Calculated properties

Experiment gives Ni3Sn (P63/mmc) a = 5.296 Å (LT, Mg3Cd type, XRD).
Q: What does r²SCAN give for D019 Ni3Sn?
A: The lattice constant a is 5.250 Å, the lattice constant c is 4.210 Å, the density is 9.741 g/cm³, the mean distance to the nearest neighbour is 2.541 Å and the mean distance from Sn to its 12 nearest neighbours is 2.629 Å.

Task: estimate the r²SCAN result for MnNiN [P2/m, #10] (1 + 1 superlattice).
Answer: density of states within about 0.4 eV of the Fermi level 0.535 states/eV per atom, spin polarisation near the Fermi level -0.80 % and largest spin moment on one atom 2.543 μB